Relaxed structures from a DFT study of Ca on Al's site in InAl3As4 (P-43m)

They can include metastable forms and reference structures, such as a clean host or a free molecule. Learned potentials proposed many of the starting structures, and made any amorphous part.

A periodic cell (Al17As24CaIn6, charge -1), relaxed in r2SCAN:
48
Lattice="-5.7807 -5.7807 5.7807 -5.7807 5.7807 5.7807 -5.7807 0 -11.5614" pbc="T T T"
As -7.298 -1.498 -10.04
As -10.096 -1.57 -7.233
As -7.479 1.331 -7.152
Al -8.615 -2.94 -5.79
In -5.794 -0.035 -5.774
Al -8.734 2.839 -5.767
In -11.545 5.751 -5.79
As -9.876 -4.437 -4.397
As -7.275 -1.523 -4.247
As -10.085 1.49 -4.238
Ca -11.574 -2.853 -2.882
Al -5.784 -2.889 -2.862
Al -2.892 -0.008 -2.891
Al -8.601 0.053 -2.862
Al -11.566 2.888 -2.89
As -7.28 -4.293 -1.5
As -4.28 -1.499 -1.494
As -13.043 1.491 -1.539
As -7.225 1.566 -1.51
As -10.045 4.278 -1.524
As -9.828 -1.351 -1.35
Al -8.6 -2.867 0.045
In -11.53 0.016 0.003
In -5.796 -0.001 0.003
Al -8.669 2.905 -0.013
As -13.03 -1.564 1.447
As -10.03 -4.295 1.479
As -10.059 1.547 1.517
As -4.286 1.488 1.502
As -7.281 4.286 1.492
As -7.262 -1.484 1.566
Al -11.526 -2.89 2.834
Al -14.379 -0.063 2.849
Al -5.823 -2.893 2.945
Al -2.968 -0.066 2.931
Al -8.673 0.038 2.891
Al -5.783 2.893 2.864
As -10.08 -1.488 4.215
As -4.286 4.256 4.246
As -7.317 -4.296 4.303
As -7.287 1.547 4.263
Al -8.744 -2.869 5.738
In -11.546 -0.001 5.772
In -5.808 0.018 5.768
Al -8.675 2.905 5.796
As -7.513 -1.344 7.123
As -10.119 1.564 7.292
Al -8.741 0.053 8.641

A periodic cell (Al17As24CaIn6, charge +1), relaxed in r2SCAN with forces of up to 0.11 eV/Å left:
48
Lattice="-5.7807 -5.7807 5.7807 -5.7807 5.7807 5.7807 -5.7807 0 -11.5614" pbc="T T T"
As -7.691 1.142 -7.005
Al -8.687 -2.931 -5.787
In -5.713 -0.067 -5.801
Al -8.818 2.914 -5.762
In -11.574 -5.719 -5.745
As -10.01 -4.274 -4.261
As -7.276 -1.526 -4.3
As -10.141 1.478 -4.259
Al -8.536 0.128 -2.985
Al -2.891 -0.011 -2.923
Al -11.612 2.914 -2.897
Ca -11.614 -2.872 -2.314
As -7.251 -4.301 -1.558
As -13.099 1.505 -1.554
As -10.027 4.264 -1.582
As -4.273 -1.499 -1.532
As -7.182 1.586 -1.543
As -9.657 -1.161 -1.271
Al -8.641 2.911 -0.061
Al -8.53 -2.908 0.006
In -5.768 0.006 -0.035
In -11.576 0.09 -0.017
As -10.024 -4.266 1.43
As -13.034 -1.537 1.406
As -7.238 -1.469 1.521
As -1.536 -1.496 1.49
As -10.016 1.549 1.483
As -4.307 1.501 1.503
As -7.286 4.278 1.472
Al -11.495 -2.848 2.811
Al -14.408 -0.01 2.797
Al -5.834 -2.954 2.902
Al -3.06 -0.134 2.853
Al -8.662 0.016 2.873
Al -11.535 2.899 2.889
Al -5.812 2.887 2.889
As -10.04 -1.494 4.228
As -7.347 -4.295 4.28
As -4.389 -1.606 4.316
As -7.295 1.503 4.279
As -4.336 4.311 4.262
Al -8.707 -2.878 5.771
In -5.868 -0.065 5.806
In -11.539 -0.02 5.75
Al -8.684 2.895 5.761
As -10.102 1.538 7.249
As -7.402 -1.512 7.289
Al -8.741 0.015 8.604

A periodic cell (Al17As24CaIn6, charge +1, atomic moments summing to 1.1 μB), relaxed in r2SCAN:
48
Lattice="-5.7807 -5.7807 5.7807 -5.7807 5.7807 5.7807 -5.7807 0 -11.5614" pbc="T T T"
As -7.633 1.197 -7.035
In -11.556 -5.747 -5.757
Al -8.669 -2.944 -5.786
In -5.718 -0.061 -5.782
Al -8.808 2.9 -5.741
As -9.99 -4.305 -4.282
As -7.285 -1.531 -4.285
As -10.131 1.472 -4.249
Al -8.559 0.096 -2.95
Al -2.879 -0.023 -2.911
Al -11.598 2.897 -2.888
Ca -11.642 -2.772 -2.57
As -10.037 4.262 -1.56
As -7.262 -4.305 -1.533
As -4.268 -1.508 -1.524
As -13.084 1.495 -1.544
As -7.211 1.561 -1.523
As -9.684 -1.209 -1.23
In -5.775 -0.011 -0.024
In -11.597 0.067 0.02
Al -8.653 2.908 -0.043
Al -8.541 -2.936 0.053
As -13.054 -1.547 1.445
As -10.031 -4.285 1.473
As -7.246 -1.473 1.541
As -1.514 -1.502 1.493
As -10.029 1.544 1.495
As -4.299 1.498 1.487
As -7.277 4.273 1.479
Al -11.521 -2.875 2.828
Al -3.017 -0.108 2.84
Al -14.418 -0.02 2.829
Al -5.824 -2.92 2.909
Al -8.663 0.021 2.881
Al -11.552 2.892 2.899
Al -5.789 2.891 2.873
As -10.066 -1.493 4.211
As -7.316 -4.297 4.277
As -4.331 -1.578 4.306
As -7.292 1.526 4.264
As -4.315 4.291 4.262
Al -8.736 -2.906 5.723
In -11.538 -0.017 5.758
In -5.821 -0.028 5.762
Al -8.673 2.896 5.777
As -7.5 -1.4 7.157
As -10.106 1.548 7.263
Al -8.759 0.041 8.639

A periodic cell (Al17As24CaIn6, charge +3), relaxed in r2SCAN:
48
Lattice="-5.7807 -5.7807 5.7807 -5.7807 5.7807 5.7807 -5.7807 0 -11.5614" pbc="T T T"
As -7.251 -1.493 -10.003
As -7.622 1.084 -6.795
In -11.463 0.063 -5.867
In -11.58 -5.679 -5.674
Al -8.638 -2.87 -5.681
In -5.575 -0.077 -5.717
Al -8.793 2.888 -5.613
As -7.166 -1.551 -4.259
As -10.131 1.458 -4.151
As -10.034 -3.955 -3.909
Al -8.574 -0.049 -2.949
Al -2.835 -0.02 -2.905
Al -5.795 2.853 -2.945
Ca -12.644 -2.809 -2.835
Al -11.585 2.908 -2.797
As -9.94 -1.796 -1.786
As -4.208 -1.526 -1.547
As -7.235 1.454 -1.529
As -9.968 4.251 -1.535
As -15.793 -1.443 -1.438
As -13.07 1.497 -1.444
Al -8.566 -2.951 -0.051
In -11.537 -0.143 -0.108
In -5.686 -0.005 -0.029
Al -8.59 2.861 -0.04
As -7.262 -1.466 1.432
As -10.003 1.424 1.383
As -9.974 -4.241 1.507
As -13.075 -1.494 1.497
As -4.198 1.534 1.548
As -7.239 4.271 1.483
Al -5.862 -2.871 2.849
Al -8.633 -0.005 2.831
Al -2.955 -0.102 2.928
Al -14.385 0.063 2.948
Al -11.471 2.81 2.868
Al -5.742 2.949 2.895
As -10.083 -1.496 4.157
As -7.274 1.549 4.21
As -7.271 -4.255 4.291
As -4.308 -1.611 4.296
As -12.932 1.468 4.295
Al -8.768 -2.888 5.659
In -11.475 -0.038 5.78
Al -8.613 2.921 5.765
As -7.709 -1.016 6.845
As -10.091 1.614 7.257
Al -8.784 0.187 8.708

A periodic cell (Al17As24CaIn6, charge +3, atomic moments summing to 1.1 μB), relaxed in r2SCAN with forces of up to 0.11 eV/Å left:
48
Lattice="-5.7807 -5.7807 5.7807 -5.7807 5.7807 5.7807 -5.7807 0 -11.5614" pbc="T T T"
As -7.269 -1.491 -10.002
As -7.666 1.049 -6.802
In -11.485 0.04 -5.841
In -5.52 -0.018 -5.786
In -11.59 -5.695 -5.683
Al -8.635 -2.868 -5.716
Al -8.822 2.871 -5.61
As -7.172 -1.483 -4.331
As -10.154 1.46 -4.145
As -9.99 -3.984 -3.949
Al -8.559 -0.002 -2.959
Al -5.792 2.873 -2.955
Al -2.838 -0.024 -2.896
Al -11.603 2.903 -2.807
Ca -12.415 -2.775 -2.72
As -9.85 -1.733 -1.732
As -9.957 4.246 -1.561
As -4.214 -1.527 -1.546
As -13.085 1.486 -1.461
As -7.217 1.475 -1.527
As -15.818 -1.466 -1.439
In -11.524 -0.114 -0.113
Al -8.527 -2.952 -0.028
In -5.696 -0.011 -0.029
Al -8.587 2.873 -0.043
As -10.001 1.447 1.383
As -9.958 -4.234 1.513
As -13.066 -1.51 1.454
As -7.257 -1.455 1.459
As -7.246 4.276 1.485
As -4.225 1.524 1.559
Al -8.654 -0.002 2.846
Al -11.467 2.849 2.834
Al -5.876 -2.888 2.87
Al -3 -0.135 2.926
Al -14.359 0.044 2.914
Al -5.779 2.925 2.904
As -10.099 -1.496 4.16
As -7.297 1.525 4.245
As -7.295 -4.262 4.304
As -4.346 -1.631 4.305
As -12.925 1.487 4.26
Al -8.795 -2.892 5.673
In -11.487 -0.034 5.773
Al -8.633 2.91 5.781
As -7.709 -1.084 6.896
As -10.12 1.602 7.258
Al -8.806 0.157 8.703

A periodic cell (Al17As24CaIn6, atomic moments summing to 0.5 μB), relaxed in r2SCAN:
48
Lattice="-5.7807 -5.7807 5.7807 -5.7807 5.7807 5.7807 -5.7807 0 -11.5614" pbc="T T T"
As -7.446 1.376 -7.2
Al -8.575 -2.873 -5.831
In -5.797 -0.008 -5.79
Al -8.72 2.846 -5.78
As -9.736 -4.571 -4.543
As -7.262 -1.509 -4.253
As -10.084 1.491 -4.253
Ca -11.466 -2.933 -3.005
Al -2.898 -0.012 -2.898
Al -8.593 0.066 -2.883
Al -11.553 2.903 -2.904
As -13.029 1.486 -1.551
As -7.267 -4.29 -1.503
As -4.281 -1.5 -1.502
As -7.229 1.564 -1.513
As -10.05 4.277 -1.517
As -9.822 -1.358 -1.373
Al -8.596 -2.884 0.039
In -11.534 0.001 -0.012
In -5.798 -0.003 -0.006
Al -8.664 2.901 -0.013
As -13.015 -1.575 1.439
As -10.029 -4.293 1.471
As -1.535 -1.507 1.527
As -10.053 1.532 1.504
As -4.294 1.488 1.503
As -7.284 4.285 1.493
As -7.266 -1.486 1.551
Al -11.514 -2.9 2.843
Al -5.823 -2.896 2.931
Al -14.333 -0.101 2.896
Al -8.675 0.021 2.885
Al -2.971 -0.048 2.93
Al -11.554 2.887 2.904
Al -5.796 2.886 2.864
As -10.074 -1.492 4.223
As -4.279 4.256 4.241
As -7.333 -4.28 4.291
As -4.329 -1.554 4.32
As -7.3 1.538 4.261
In -5.837 5.728 5.741
Al -8.749 -2.871 5.754
In -11.545 -0.012 5.776
In -5.821 0.02 5.774
Al -8.687 2.898 5.786
As -7.499 -1.362 7.157
As -10.12 1.559 7.285
Al -8.745 0.063 8.642

A periodic cell (Al17As24CaIn6, charge +2, atomic moments summing to 0.5 μB), relaxed in r2SCAN:
48
Lattice="-5.7807 -5.7807 5.7807 -5.7807 5.7807 5.7807 -5.7807 0 -11.5614" pbc="T T T"
As -7.589 1.134 -6.925
In -11.458 0.045 -5.853
Al -8.644 -2.93 -5.752
In -11.508 -5.745 -5.741
In -5.643 -0.087 -5.718
Al -8.749 2.9 -5.686
As -7.258 -1.543 -4.255
As -13.034 4.28 -4.283
As -10.008 -4.237 -4.21
As -10.092 1.484 -4.202
Al -8.588 0.018 -2.896
Al -2.859 -0.03 -2.886
Al -11.587 2.905 -2.857
Al -5.786 2.868 -2.936
Ca -12.086 -2.753 -2.826
As -7.249 -4.295 -1.501
As -15.796 -1.499 -1.509
As -4.248 -1.519 -1.516
As -13.054 1.49 -1.501
As -7.231 1.506 -1.498
As -10.011 4.245 -1.53
As -9.88 -1.458 -1.437
Al -8.596 -2.926 0.022
In -11.546 -0.016 -0.007
In -5.743 -0.018 -0.008
Al -8.627 2.884 -0.021
As -10.01 -4.278 1.523
As -13.06 -1.506 1.491
As -7.274 -1.469 1.506
As -10.021 1.508 1.48
As -4.24 1.505 1.516
As -7.258 4.27 1.498
Al -5.86 -2.887 2.889
Al -2.953 -0.108 2.868
Al -14.423 0.008 2.889
Al -8.657 0.009 2.874
Al -11.531 2.859 2.906
Al -5.747 2.913 2.874
As -10.099 -1.486 4.19
As -7.279 1.542 4.243
As -7.278 -4.3 4.291
As -4.297 -1.598 4.284
Al -8.767 -2.93 5.663
In -11.539 -0.016 5.769
Al -8.648 2.904 5.786
As -7.669 -1.114 6.88
As -10.124 1.588 7.26
Al -8.78 0.138 8.679

A periodic cell (Al17As24CaIn6, charge +2, atomic moments summing to 1.6 μB), relaxed in r2SCAN:
48
Lattice="-5.7807 -5.7807 5.7807 -5.7807 5.7807 5.7807 -5.7807 0 -11.5614" pbc="T T T"
As -7.279 -1.496 -10.052
As -10.055 4.269 -7.283
As -7.628 1.147 -6.947
In -11.551 -5.756 -5.753
Al -8.625 -2.899 -5.782
In -5.638 -0.042 -5.755
Al -8.786 2.894 -5.68
As -9.92 -4.328 -4.302
As -7.265 -1.498 -4.28
As -10.121 1.486 -4.197
Al -2.865 -0.02 -2.89
Al -8.586 0.059 -2.899
Al -11.594 2.913 -2.861
Ca -11.884 -2.851 -2.803
As -7.243 -4.281 -1.521
As -4.251 -1.509 -1.517
As -13.06 1.496 -1.513
As -7.224 1.536 -1.503
As -10.011 4.259 -1.54
As -9.83 -1.397 -1.399
Al -8.572 -2.915 0.027
In -11.551 0 -0.015
In -5.767 -0.018 -0.018
Al -8.636 2.896 -0.023
As -10 -4.269 1.509
As -13.037 -1.538 1.466
As -7.261 -1.471 1.523
As -10.027 1.523 1.48
As -4.277 1.502 1.514
As -7.271 4.28 1.494
Al -11.544 -2.902 2.846
Al -5.847 -2.902 2.903
Al -2.998 -0.111 2.863
Al -14.375 -0.026 2.881
Al -8.668 0.011 2.872
Al -11.526 2.885 2.887
Al -5.79 2.899 2.877
As -10.09 -1.48 4.202
As -7.296 -4.294 4.293
As -4.324 -1.588 4.302
As -7.308 1.534 4.261
Al -8.774 -2.921 5.69
In -5.737 0.034 5.737
In -11.538 -0.009 5.768
Al -8.666 2.908 5.795
As -7.628 -1.211 6.991
As -10.118 1.571 7.267
Al -8.782 0.103 8.693

A periodic cell (Al17As24CaIn6, atomic moments summing to 0.5 μB), relaxed in r2SCAN:
48
Lattice="-5.7807 -5.7807 5.7807 -5.7807 5.7807 5.7807 -5.7807 0 -11.5614" pbc="T T T"
As -7.389 1.413 -7.267
Al -8.547 -2.883 -5.858
In -5.808 -0.003 -5.811
Al -8.698 2.817 -5.802
As -9.662 -4.676 -4.628
As -7.267 -1.514 -4.265
As -10.065 1.47 -4.273
Ca -11.423 -2.981 -3.2
Al -8.617 0.029 -2.865
Al -2.907 -0.026 -2.894
Al -5.739 2.845 -2.933
Al -11.532 2.88 -2.923
As -13.013 1.462 -1.57
As -7.277 -4.298 -1.512
As -4.294 -1.517 -1.503
As -7.245 1.536 -1.508
As -10.052 4.262 -1.519
As -9.883 -1.445 -1.438
Al -8.624 -2.89 0.024
In -11.517 -0.042 -0.037
In -5.81 -0.025 0
Al -8.674 2.88 -0.01
As -12.999 -1.611 1.429
As -10.032 -4.315 1.47
As -7.289 -1.504 1.546
As -1.547 -1.532 1.537
As -10.067 1.503 1.491
As -4.305 1.47 1.508
As -7.298 4.269 1.495
Al -5.832 -2.893 2.93
Al -14.31 -0.146 2.903
Al -8.689 0.008 2.886
Al -2.966 -0.048 2.943
Al -11.557 2.87 2.885
Al -5.81 2.868 2.86
As -10.094 -1.505 4.222
As -4.284 4.233 4.24
As -7.339 -4.285 4.297
As -4.331 -1.56 4.331
As -7.316 1.526 4.264
In -5.87 5.684 5.726
Al -8.772 -2.882 5.757
In -11.564 -0.025 5.776
In -5.841 0.016 5.778
Al -8.706 2.882 5.79
As -7.528 -1.362 7.155
As -10.141 1.547 7.29
Al -8.762 0.054 8.651

A periodic cell (Al35As48CaIn12, charge -1), relaxed in r2SCAN:
96
Lattice="5.7807 11.5614 5.7807 5.7807 5.7807 -11.5614 -5.7807 11.5614 -5.7807" pbc="T T T"
Al 0.003 14.461 -14.45
As 4.248 13.087 -13.083
As 1.502 15.856 -13.065
In 0.009 11.569 -11.57
In 5.749 11.582 -11.573
Al 2.88 14.46 -11.567
In 5.775 23.13 -11.563
In -0.04 17.34 -11.55
Al 2.948 20.258 -11.521
As 4.075 10.197 -10.199
As 1.472 13.118 -10.068
As 4.287 15.829 -10.063
As 1.515 18.847 -10.067
As -1.523 15.826 -10.036
As 7.296 18.831 -10.041
As 4.316 21.622 -10.019
Ca 5.78 8.675 -8.657
Al -2.868 11.554 -8.679
Al 2.823 11.591 -8.705
Al 5.782 14.431 -8.671
Al -0.002 14.472 -8.686
Al 2.89 17.33 -8.683
Al 0.001 20.223 -8.683
Al 5.783 20.22 -8.673
Al 2.893 23.12 -8.667
Al 8.665 23.115 -8.675
As 1.505 10.044 -7.28
As 4.263 13.047 -7.301
As -1.458 13.064 -7.337
As 1.513 15.831 -7.291
As 7.281 15.825 -7.284
As 4.271 18.836 -7.302
As 10.045 18.849 -7.277
As 1.503 21.612 -7.289
As 7.249 21.615 -7.324
As 4.269 24.639 -7.287
As 4.044 7.137 -7.15
As 7.498 10.21 -7.138
In -0.005 5.786 -5.766
Al -2.878 8.66 -5.782
In -5.747 11.551 -5.798
In -0.001 11.556 -5.789
In 5.808 11.582 -5.767
Al -2.829 14.412 -5.819
Al 2.89 14.431 -5.788
Al 8.682 14.456 -5.77
In 0.004 17.334 -5.787
In 5.777 17.336 -5.779
Al 2.9 20.224 -5.792
Al 8.616 20.255 -5.815
Al 2.825 8.626 -5.728
As -4.067 12.924 -4.412
As -1.456 10.011 -4.288
As 4.277 10.044 -4.296
As 1.509 13.055 -4.271
As -1.495 15.834 -4.281
As 4.27 15.818 -4.283
As 10.059 15.85 -4.275
As 1.521 18.836 -4.29
As 7.286 18.831 -4.275
As 4.289 21.611 -4.294
As 1.473 7.261 -4.205
As 7.288 13.092 -4.244
Al -0.001 2.882 -2.877
Al 2.88 5.755 -2.867
Al -0.008 8.65 -2.872
Al -2.835 11.506 -2.923
Al 2.881 11.524 -2.897
Al 0.001 14.442 -2.889
Al 5.747 14.426 -2.874
Al 2.892 17.323 -2.895
Al 8.602 17.274 -2.858
Al -2.813 17.381 -2.856
Al 0.05 20.249 -2.908
Al 5.788 20.223 -2.894
As 1.498 4.259 -1.475
As 4.273 7.284 -1.51
As 1.499 10.036 -1.495
As 4.241 13.041 -1.512
As -1.509 13.06 -1.511
As 1.502 15.833 -1.499
As 7.218 15.784 -1.482
As 4.272 18.837 -1.519
As -1.449 18.914 -1.511
As 1.537 21.607 -1.526
Al 2.891 8.657 0.008
In 0.005 11.565 -0.004
In 5.781 11.564 -0.006
Al 2.883 14.438 0.006
Al 8.661 14.446 0.01
As 1.518 7.267 1.516
As 4.289 10.048 1.499
As 7.286 13.056 1.515
As 4.27 15.824 1.507
As 1.507 18.85 1.505
Al 2.905 11.542 2.901

A periodic cell (Al35As48CaIn12, atomic moments summing to 0.6 μB), relaxed in r2SCAN:
96
Lattice="5.7807 11.5614 5.7807 5.7807 5.7807 -11.5614 -5.7807 11.5614 -5.7807" pbc="T T T"
Al 0.009 14.456 -14.451
As 4.252 13.082 -13.082
As 1.502 15.855 -13.065
In 0.005 11.576 -11.573
In 5.742 11.585 -11.563
Al 2.889 14.462 -11.568
In -0.03 17.348 -11.549
Al 2.944 20.263 -11.525
As 4.118 10.157 -10.166
As 1.489 13.099 -10.07
As 4.29 15.83 -10.065
As 1.519 18.849 -10.067
As -1.519 15.821 -10.039
As 4.317 21.624 -10.025
Ca 5.878 8.535 -8.755
Al -2.871 11.572 -8.687
Al 2.852 11.585 -8.703
Al 5.786 14.437 -8.674
Al 0.024 14.483 -8.699
Al 2.898 17.337 -8.686
Al 0.005 20.227 -8.688
Al 5.787 20.227 -8.674
Al 2.894 23.12 -8.672
As 1.509 10.051 -7.291
As -1.449 13.071 -7.342
As 4.271 13.053 -7.302
As 1.519 15.841 -7.292
As 7.283 15.829 -7.285
As 4.274 18.845 -7.302
As 10.04 18.86 -7.289
As 1.502 21.615 -7.293
As 7.256 21.619 -7.318
As 4.267 24.643 -7.294
As 4.072 7.152 -7.164
As 7.473 10.175 -7.175
In -0.003 5.783 -5.773
Al -2.877 8.659 -5.779
In 0.014 11.569 -5.795
In 5.804 11.568 -5.786
Al 2.896 14.438 -5.793
Al -2.803 14.477 -5.846
Al 8.67 14.453 -5.773
In 0.009 17.347 -5.792
In 5.774 17.341 -5.786
Al 2.899 20.233 -5.796
Al 8.621 20.267 -5.805
Al 2.841 8.649 -5.743
As -3.954 12.793 -4.552
As -1.425 9.997 -4.302
As 4.281 10.048 -4.298
As 1.52 13.059 -4.277
As 7.285 13.078 -4.257
As -1.486 15.85 -4.274
As 4.272 15.824 -4.288
As 10.051 15.842 -4.267
As 1.528 18.842 -4.292
As 7.281 18.84 -4.282
As 4.288 21.617 -4.291
As 1.481 7.267 -4.234
Al 0.004 2.891 -2.885
Al 2.889 5.772 -2.884
Al 0.012 8.642 -2.865
Al -2.789 11.479 -2.891
Al 2.89 11.53 -2.898
Al 0.009 14.441 -2.896
Al 5.749 14.426 -2.889
Al 2.892 17.326 -2.896
Al 8.6 17.293 -2.861
Al -2.825 17.39 -2.853
Al 0.034 20.242 -2.918
Al 5.783 20.229 -2.893
As 1.499 4.279 -1.491
As 4.278 7.288 -1.516
As 1.511 10.037 -1.497
As -1.501 13.068 -1.507
As 4.246 13.05 -1.513
As 1.503 15.832 -1.504
As 7.226 15.785 -1.494
As 4.274 18.838 -1.517
As -1.453 18.913 -1.505
As 1.545 21.599 -1.541
Al 2.897 8.658 0.006
In 0.012 11.559 -0.006
In 5.78 11.566 -0.014
Al 2.886 14.443 0.002
Al 8.662 14.448 0.002
In -0.002 17.349 -0.005
As 1.518 7.271 1.511
As 4.288 10.056 1.498
As 1.511 13.057 1.511
As 7.281 13.063 1.509
As 4.273 15.828 1.505
As 1.508 18.851 1.502
Al 2.894 11.548 2.891
Al 2.886 17.336 2.885
In 5.759 11.522 5.729

A periodic cell (Al17As24CaIn6, net moment 1 μB), relaxed in HSE06:
48
Lattice="-5.7807 -5.7807 5.7807 -5.7807 5.7807 5.7807 -5.7807 0 -11.5614" pbc="T T T"
As -7.428 1.394 -7.209
Al -8.547 -2.842 -5.857
In -5.806 -0.001 -5.774
Al -8.719 2.834 -5.769
As -9.668 -4.649 -4.625
As -7.268 -1.506 -4.238
As -10.079 1.483 -4.249
Ca -11.448 -3.006 -3.07
Al -2.907 -0.007 -2.897
Al -8.61 0.057 -2.856
Al -11.544 2.896 -2.906
As -13.02 1.48 -1.551
As -7.276 -4.277 -1.496
As -4.288 -1.492 -1.493
As -7.233 1.569 -1.508
As -10.062 4.283 -1.502
As -9.869 -1.417 -1.421
Al -8.61 -2.862 0.042
In -11.511 -0.007 -0.02
In -5.799 0.01 0.005
Al -8.668 2.901 -0.004
As -13.011 -1.573 1.435
As -10.034 -4.285 1.474
As -1.547 -1.51 1.547
As -10.061 1.531 1.503
As -4.29 1.505 1.509
As -7.289 4.295 1.493
As -7.263 -1.484 1.557
Al -11.516 -2.895 2.852
Al -5.816 -2.89 2.93
Al -14.313 -0.124 2.928
Al -8.67 0.036 2.886
Al -2.974 -0.032 2.943
Al -11.551 2.886 2.907
Al -5.8 2.9 2.865
As -10.078 -1.477 4.22
As -7.342 -4.264 4.287
As -4.335 -1.541 4.328
As -7.297 1.553 4.263
As -4.271 4.265 4.254
In -5.888 5.708 5.725
Al -8.753 -2.848 5.756
In -11.55 -0.005 5.775
In -5.835 0.034 5.778
Al -8.691 2.9 5.788
As -7.473 -1.382 7.174
As -10.119 1.555 7.288
Al -8.733 0.056 8.636

A periodic cell (Al17As24CaIn6, charge -1), relaxed in HSE06:
48
Lattice="-5.7807 -5.7807 5.7807 -5.7807 5.7807 5.7807 -5.7807 0 -11.5614" pbc="T T T"
As -7.296 -1.494 -10.043
As -10.096 -1.572 -7.231
As -7.475 1.34 -7.157
Al -8.611 -2.944 -5.794
In -5.8 -0.038 -5.768
Al -8.735 2.836 -5.761
In -11.539 5.747 -5.796
As -9.883 -4.427 -4.393
As -7.279 -1.535 -4.239
As -10.092 1.487 -4.234
Ca -11.574 -2.854 -2.882
Al -5.783 -2.891 -2.853
Al -2.892 -0.006 -2.89
Al -8.599 0.054 -2.863
Al -11.565 2.893 -2.89
As -7.289 -4.293 -1.502
As -4.277 -1.497 -1.49
As -13.037 1.487 -1.545
As -7.223 1.569 -1.512
As -10.046 4.284 -1.521
As -9.835 -1.356 -1.361
Al -8.602 -2.864 0.043
In -11.529 0.019 0.008
In -5.794 0.003 0.005
Al -8.671 2.902 -0.013
As -13.029 -1.566 1.45
As -10.028 -4.298 1.472
As -4.275 1.488 1.504
As -10.061 1.55 1.524
As -7.286 4.288 1.488
As -7.261 -1.486 1.567
Al -11.522 -2.893 2.83
Al -14.382 -0.061 2.844
Al -5.825 -2.894 2.949
Al -2.966 -0.066 2.935
Al -8.671 0.039 2.891
Al -5.783 2.893 2.852
As -10.082 -1.487 4.212
As -4.281 4.243 4.24
As -7.318 -4.297 4.309
As -7.285 1.554 4.256
Al -8.743 -2.864 5.739
In -11.547 0.002 5.772
In -5.81 0.02 5.764
Al -8.673 2.903 5.797
As -7.506 -1.35 7.134
As -10.121 1.567 7.294
Al -8.744 0.052 8.641

A periodic cell (Al17As24CaIn6, net moment 1 μB), relaxed in HSE06:
48
Lattice="-5.7807 -5.7807 5.7807 -5.7807 5.7807 5.7807 -5.7807 0 -11.5614" pbc="T T T"
Al -8.698 -0.058 -8.617
As -10.049 -1.596 -7.247
As -7.396 1.395 -7.207
Al -8.598 -2.962 -5.755
In -5.773 -0.022 -5.784
In -11.46 0.054 -5.83
Al -8.688 2.827 -5.76
In -11.519 5.747 -5.758
As -9.911 -4.399 -4.335
As -7.258 -1.519 -4.253
As -10.04 1.488 -4.206
As -13.055 4.272 -4.247
Ca -11.692 -2.68 -3.076
Al -5.779 -2.896 -2.862
Al -2.892 -0.024 -2.883
Al -11.551 2.883 -2.876
Al -8.588 0.009 -2.828
As -7.28 -4.292 -1.496
As -4.268 -1.517 -1.485
As -13.011 1.475 -1.508
As -7.224 1.543 -1.49
As -10.036 4.265 -1.511
As -9.881 -1.431 -1.393
Al -8.618 -2.891 0.042
In -11.5 -0.021 0.023
In -5.787 -0.024 0.009
Al -8.663 2.889 -0.003
As -10.026 -4.303 1.498
As -13.031 -1.56 1.473
As -10.052 1.536 1.525
As -4.282 1.462 1.529
As -7.278 4.263 1.513
As -7.271 -1.495 1.559
Al -11.536 -2.912 2.847
Al -5.831 -2.887 2.943
Al -14.389 -0.058 2.873
Al -8.673 0.021 2.886
Al -5.775 2.882 2.874
As -10.09 -1.483 4.225
As -7.289 -4.322 4.304
As -7.296 1.525 4.286
As -4.278 4.232 4.273
Al -8.794 -2.965 5.692
In -11.57 -0.008 5.781
Al -8.667 2.907 5.82
As -7.718 -1.124 6.901
As -10.126 1.557 7.291
Al -8.792 0.105 8.737

A periodic cell (Al17As24CaIn6, charge +1, net moment 2 μB), relaxed in HSE06:
48
Lattice="-5.7807 -5.7807 5.7807 -5.7807 5.7807 5.7807 -5.7807 0 -11.5614" pbc="T T T"
As -7.648 1.184 -7.017
In -11.548 -5.748 -5.763
Al -8.67 -2.951 -5.791
In -5.701 -0.07 -5.78
Al -8.818 2.915 -5.735
As -9.996 -4.295 -4.277
As -7.288 -1.535 -4.291
As -10.135 1.472 -4.253
Al -8.552 0.106 -2.961
Al -2.877 -0.019 -2.905
Al -11.597 2.902 -2.893
Ca -11.632 -2.786 -2.563
As -13.083 1.496 -1.557
As -10.026 4.26 -1.567
As -7.268 -4.306 -1.542
As -4.267 -1.507 -1.523
As -7.214 1.562 -1.524
As -9.674 -1.193 -1.22
In -5.77 -0.007 -0.023
In -11.616 0.068 0.027
Al -8.654 2.905 -0.038
Al -8.535 -2.942 0.056
As -10.027 -4.288 1.473
As -13.053 -1.559 1.457
As -7.249 -1.47 1.538
As -1.511 -1.501 1.483
As -10.031 1.539 1.494
As -4.292 1.503 1.488
As -7.283 4.28 1.474
Al -11.516 -2.881 2.832
Al -3.021 -0.117 2.832
Al -14.421 -0.017 2.818
Al -5.828 -2.914 2.913
Al -8.664 0.022 2.884
Al -11.552 2.892 2.899
Al -5.797 2.892 2.862
As -10.067 -1.493 4.212
As -4.316 4.286 4.247
As -7.314 -4.294 4.284
As -4.332 -1.574 4.314
As -7.29 1.53 4.257
Al -8.73 -2.895 5.728
In -11.537 -0.012 5.76
In -5.838 -0.027 5.764
Al -8.675 2.89 5.775
As -7.481 -1.426 7.187
As -10.112 1.557 7.27
Al -8.759 0.04 8.626
